Relaxed structures from a DFT study of a Si dangling bond (backed by two Si and one Ge, a model of the Pb1 centre) near the interface of SiO2 on Si0.5Ge0.5(001) strained to Si

They can include metastable forms and reference structures, such as a clean host or a free molecule. Learned potentials proposed many of the starting structures, and made any amorphous part.

A reaction's end (Ge44H6O69Si89, charge -1, net moment 1 μB), relaxed in r2SCAN:
208
Lattice="10.8886 0 0 0 10.8886 0 0.5626 0.159 30.5215" pbc="T T T"
O 2.865 8.158 0.127
O 8.381 2.666 0.249
Si 4.397 4.144 0.644
Si 1.694 7.087 0.598
Si 3.933 9.318 0.635
Si 1.322 1.243 0.72
Si 7.285 1.544 0.773
Si 7.501 7.353 0.772
Si 9.135 9.104 0.754
Si 9.445 3.78 0.853
Si 2.797 5.393 1.873
Si 8.311 5.493 1.999
Ge 0.137 8.235 1.968
Ge 5.618 8.232 1.95
Si 2.811 10.875 2.009
Ge 5.722 2.8 2.058
Si 8.277 10.817 2.122
Ge 0.102 2.629 2.186
Ge 4.202 6.764 3.314
Ge 4.216 1.387 3.367
Si 1.535 4.079 3.399
Ge 9.71 6.792 3.433
Si 1.491 9.551 3.436
Si 7.026 4.16 3.479
Si 6.88 9.552 3.49
Ge 9.613 1.262 3.571
Si 2.874 8.175 4.745
Si 2.887 2.767 4.791
Ge 5.558 5.43 4.836
Si 8.305 8.195 4.792
Si 8.319 2.769 4.86
Ge 0.17 5.389 4.854
Ge 0.145 10.803 4.934
Ge 5.532 10.892 4.876
Ge 1.553 1.381 6.229
Si 4.192 4.081 6.24
Ge 1.573 6.811 6.218
Ge 6.982 6.823 6.227
Si 4.152 9.504 6.223
Ge 6.966 1.392 6.253
Si 9.663 4.062 6.265
Si 9.607 9.48 6.276
Si 2.868 5.414 7.641
Si 8.299 5.4 7.618
Ge 0.149 8.169 7.639
Ge 5.577 8.213 7.632
Si 2.839 10.845 7.627
Si 8.287 10.857 7.641
Ge 0.16 2.743 7.667
Ge 5.584 2.773 7.656
Ge 4.178 1.354 9.015
Ge 9.645 6.765 9.03
Si 1.513 9.523 9.046
Ge 9.629 1.346 9.064
Si 1.552 4.078 9.056
Si 6.989 4.091 9.058
Ge 4.2 6.806 9.059
Si 6.952 9.545 9.054
Si 2.889 2.744 10.445
Si 2.855 8.209 10.447
Si 8.301 8.171 10.391
Ge 5.553 10.884 10.443
Si 8.306 2.755 10.467
Ge 5.605 5.412 10.467
Ge 11.034 5.378 10.45
Ge 11.023 10.835 10.473
Ge 1.565 1.35 11.849
Ge 1.547 6.774 11.842
Si 9.597 9.475 11.818
Ge 6.919 1.397 11.871
Si 4.224 4.066 11.865
Si 9.663 4.063 11.88
Ge 7.011 6.81 11.863
Si 4.167 9.569 11.852
Si 2.913 5.404 13.248
Ge 10.964 8.114 13.204
Ge 5.589 8.246 13.192
Si 8.222 10.798 13.171
Ge 11.074 2.728 13.255
Si 8.341 5.41 13.28
Si 2.865 10.881 13.318
Ge 5.565 2.792 13.37
Ge 9.608 1.244 14.497
Si 1.596 4.072 14.649
Ge 4.269 6.849 14.617
Si 1.461 9.44 14.553
Si 7.023 4.146 14.74
Si 6.916 9.537 14.67
Ge 4.171 1.393 14.82
Ge 9.643 6.775 14.754
Si 10.934 10.714 15.855
Si 8.378 2.655 15.959
Si 2.806 8.166 15.963
Ge 11.133 5.383 16.086
Ge 5.819 5.708 16.114
Si 8.27 8.234 16.075
Si 3.026 2.995 16.213
Ge 5.621 10.887 16.175
O 1.081 0.874 16.577
Si 10.083 3.604 17.238
Si 7.322 1.162 17.417
Si 4.236 4.601 17.352
Si 1.836 6.576 17.387
Si 3.984 9.596 17.357
Si 9.44 9.75 17.364
Si 0.808 1.999 17.71
O 2.303 2.648 17.708
Ge 6.95 7.178 17.769
O 3.074 5.633 17.916
O 8.417 10.926 17.923
H 3.073 10.542 18.063
O 5.021 3.971 18.639
H 9.659 3.99 18.597
O 6.82 2.006 18.728
O 1.121 7.204 18.714
O 10.001 8.96 18.699
Si 5.348 8.548 18.886
O 11.232 1.206 19.047
Si 6.333 3.403 19.382
O 7.557 4.476 19.431
Si 10.648 7.666 19.439
O 9.608 6.41 19.474
Si 8.021 6.031 19.65
O 5.948 9.842 19.735
O 4.771 7.525 20.048
Si 10.939 1.235 20.628
O 5.866 3.108 20.888
O 11.06 8.132 20.937
O 9.349 1.177 20.993
O 0.683 2.604 21.18
O 7.758 6.335 21.244
Si 5.654 10.407 21.227
O 4.662 0.79 21.294
O 0.717 10.776 21.254
O 3.274 2.973 21.518
Si 4.733 2.346 21.741
Si 4.58 7.67 21.652
O 7.053 10.895 21.85
O 1.604 4.97 21.907
Si 10.948 9.434 21.887
O 3.054 7.274 22.012
Si 8.61 0.253 22.114
Si 1.797 3.35 22.07
O 4.949 9.2 22.063
O 9.367 9.71 22.14
O 5.536 6.675 22.486
Si 7.035 6.114 22.682
Si 2.344 6.074 22.831
O 7.011 4.553 23.141
O 5.226 2.53 23.276
O 0.798 9.158 23.29
O 8.756 0.967 23.549
O 1.538 2.832 23.576
O 3.486 5.243 23.622
O 1.35 6.687 23.942
O 7.727 6.965 23.877
Si 6.225 3.504 24.105
H 1.992 3.242 24.32
Si 0.679 8.059 24.465
O 10.034 7.747 24.775
Si 8.114 1.21 25.004
O 7.228 2.565 24.954
O 5.362 4.371 25.168
Si 3.938 5.121 25.159
Si 8.596 7.218 25.219
O 7.211 10.805 25.426
O 2.768 4.207 25.822
O 4.057 6.58 25.828
O 1.384 8.613 25.79
O 9.348 1.443 26.02
O 8.736 5.813 26.029
O 7.966 8.366 26.183
O 5.45 8.838 26.208
Si 6.896 9.56 26.429
H 2.836 10.602 26.364
O 0.786 2.684 26.666
Si 4.563 7.669 26.92
Si 2.158 9.438 26.945
Si 2.06 3.565 27.128
Si 10.181 2.235 27.151
O 9.384 3.612 27.489
Si 8.994 5.191 27.506
O 3.27 8.406 27.561
O 3.152 2.621 27.847
O 5.312 4.167 27.921
O 6.931 10.18 27.929
O 5.439 6.846 28.014
O 1.648 4.779 28.097
O 1.102 9.954 28.058
O 5.412 1.461 28.249
O 10.214 6.037 28.189
O 7.627 5.357 28.345
O 10.368 1.185 28.373
Si 4.602 2.832 28.53
Si 6.042 5.459 28.608
Si 6.177 0.24 29.009
Si 0.603 5.538 29.069
Si 11.034 10.766 29.085
O 9.922 9.751 29.691
O 1.421 6.733 29.784
O 5.108 10.221 29.821
H 7.755 7.283 29.863
O 7.263 0.927 29.977
O 4.456 3.132 30.112
O 10.918 4.473 30.125
H 2.454 2.307 30.244
O 5.758 5.394 30.206
O 0.974 0.339 30.383

A reaction's end (Ge44H6O69Si89, charge -1, net moment 1 μB), relaxed in r2SCAN:
208
Lattice="10.8886 0 0 0 10.8886 0 0.5626 0.159 30.5215" pbc="T T T"
O 2.858 8.163 0.119
O 8.377 2.671 0.238
Si 4.386 4.146 0.628
Si 1.683 7.09 0.575
Si 3.933 9.322 0.614
Si 1.313 1.25 0.702
Si 7.494 7.357 0.748
Si 9.136 9.107 0.736
Si 7.28 1.547 0.752
Si 9.442 3.789 0.831
Si 2.788 5.399 1.859
Ge 5.615 8.235 1.936
Ge 5.719 2.806 2.039
Si 8.307 5.504 1.983
Ge 0.135 8.24 1.954
Si 2.811 10.887 1.988
Si 8.275 10.826 2.105
Ge 0.099 2.642 2.17
Ge 4.195 6.771 3.297
Ge 4.213 1.399 3.35
Si 1.524 4.094 3.391
Ge 9.705 6.804 3.418
Si 1.486 9.568 3.418
Si 7.015 4.172 3.462
Si 6.873 9.563 3.476
Ge 9.61 1.274 3.551
Si 2.87 8.189 4.732
Si 2.884 2.778 4.783
Si 8.313 2.778 4.845
Ge 0.165 5.413 4.843
Ge 5.551 5.446 4.824
Si 8.302 8.206 4.788
Ge 0.142 10.825 4.921
Ge 5.528 10.912 4.862
Ge 1.541 1.403 6.221
Ge 6.957 1.409 6.241
Si 4.19 4.098 6.232
Si 9.652 4.087 6.244
Ge 1.564 6.834 6.208
Ge 6.967 6.84 6.216
Si 4.149 9.525 6.208
Si 9.61 9.5 6.267
Si 2.867 5.444 7.635
Si 8.293 5.423 7.612
Ge 0.145 8.184 7.641
Ge 5.573 8.236 7.625
Si 2.829 10.865 7.619
Si 8.29 10.887 7.636
Ge 0.154 2.783 7.651
Ge 5.582 2.789 7.654
Ge 4.166 1.375 9.002
Ge 9.637 1.383 9.046
Ge 9.643 6.779 9.028
Si 6.949 9.569 9.046
Si 1.533 4.123 9.052
Si 6.982 4.113 9.059
Ge 4.204 6.829 9.054
Si 1.51 9.539 9.05
Si 2.869 2.771 10.423
Si 8.299 8.187 10.39
Ge 5.542 10.912 10.43
Si 8.317 2.781 10.467
Ge 5.598 5.44 10.469
Ge 11.034 5.431 10.479
Si 2.856 8.218 10.461
Ge 11.026 10.88 10.456
Ge 1.565 1.383 11.845
Ge 6.892 1.439 11.843
Si 4.18 4.104 11.842
Si 9.593 9.529 11.786
Si 9.669 4.093 11.895
Ge 1.529 6.837 11.899
Ge 7.014 6.825 11.869
Si 4.18 9.583 11.853
Si 8.169 10.808 13.124
Ge 5.585 8.246 13.205
Ge 10.983 8.268 13.237
Ge 11.068 2.727 13.269
Ge 5.576 2.873 13.319
Si 2.872 5.398 13.281
Si 8.365 5.456 13.302
Si 2.896 10.928 13.309
Ge 9.553 1.237 14.436
Ge 4.247 6.85 14.614
Si 1.492 9.584 14.643
Si 1.609 4.007 14.711
Si 7.043 4.165 14.746
Ge 9.712 6.835 14.73
Si 6.939 9.526 14.677
Ge 4.258 1.411 14.766
Si 8.417 2.688 15.926
Si 10.89 10.875 15.909
Si 2.801 8.175 15.959
Ge 11.115 5.361 16.06
Ge 5.825 5.731 16.104
Si 8.31 8.234 16.093
Si 3.119 2.918 16.228
Ge 5.66 10.897 16.161
O 0.603 1.371 16.564
Si 9.14 4.564 17.056
Si 4.007 9.601 17.328
Si 7.355 1.206 17.396
Si 4.253 4.608 17.353
Si 1.81 6.567 17.365
Si 9.454 9.779 17.396
O 2.558 2.337 17.717
Ge 6.988 7.146 17.783
O 3.035 5.592 17.887
O 8.426 10.956 17.94
Si 0.975 2.066 17.962
H 3.063 10.547 17.994
H 11.173 3.338 18.213
O 6.81 2.036 18.697
O 5.066 4.057 18.662
O 1.128 7.223 18.697
O 10.009 8.975 18.729
Si 5.357 8.543 18.87
O 0.53 1.034 19.132
Si 6.334 3.404 19.416
Si 10.677 7.684 19.464
O 7.574 4.429 19.632
O 9.656 6.426 19.564
Si 8.074 5.992 19.665
O 5.939 9.826 19.749
O 4.724 7.522 20.013
Si 10.988 1.155 20.684
O 5.805 3.023 20.883
O 9.381 1.062 20.958
O 11.136 8.152 20.952
O 0.64 2.577 21.204
O 7.791 6.379 21.258
Si 5.664 10.346 21.257
O 4.653 0.709 21.377
O 0.771 10.766 21.426
O 3.232 2.876 21.555
Si 4.568 7.617 21.622
Si 4.704 2.277 21.772
O 1.611 4.929 21.897
O 7.076 10.824 21.864
O 3.042 7.237 22.014
Si 10.99 9.394 21.968
Si 8.633 0.186 22.112
Si 1.766 3.31 22.09
O 4.981 9.12 22.082
O 9.401 9.652 22.206
O 5.507 6.575 22.416
Si 7.026 6.084 22.65
Si 2.351 6.025 22.826
O 7.028 4.516 23.104
O 5.215 2.51 23.297
O 0.82 9.079 23.373
O 8.777 0.959 23.522
O 1.486 2.829 23.606
O 3.501 5.192 23.608
O 7.63 6.937 23.899
O 1.367 6.599 23.969
Si 6.241 3.488 24.086
H 1.975 3.23 24.332
Si 0.656 7.945 24.503
O 10 7.616 24.721
O 7.248 2.551 24.938
Si 8.135 1.2 24.975
Si 3.965 5.103 25.141
O 5.397 4.369 25.158
Si 8.548 7.169 25.205
O 7.236 10.792 25.405
O 2.802 4.195 25.827
O 4.074 6.571 25.798
O 1.284 8.454 25.889
O 9.367 1.428 25.999
O 8.669 5.773 26.037
O 7.987 8.354 26.173
O 5.468 8.831 26.186
H 2.743 10.5 26.237
Si 6.915 9.55 26.405
O 0.792 2.691 26.657
Si 4.581 7.658 26.888
Si 2.124 9.364 26.929
Si 10.19 2.223 27.131
Si 2.07 3.563 27.119
O 9.379 3.587 27.49
Si 8.978 5.163 27.503
O 3.29 8.392 27.541
O 3.145 2.608 27.852
O 5.308 4.159 27.915
O 6.94 10.175 27.908
O 5.46 6.836 27.985
O 1.659 4.779 28.09
O 1.134 9.938 28.076
O 5.413 1.456 28.237
O 10.208 6.02 28.159
O 10.386 1.171 28.353
O 7.632 5.323 28.381
Si 4.6 2.823 28.521
Si 6.041 5.45 28.597
Si 6.184 0.232 28.984
Si 0.6 5.538 29.043
Si 11.044 10.756 29.073
O 9.922 9.745 29.674
O 1.406 6.741 29.763
H 7.75 7.293 29.838
O 5.115 10.214 29.801
O 7.266 0.92 29.96
O 4.454 3.123 30.106
O 10.918 4.479 30.109
H 2.434 2.309 30.216
O 5.733 5.404 30.193
O 0.959 0.335 30.388
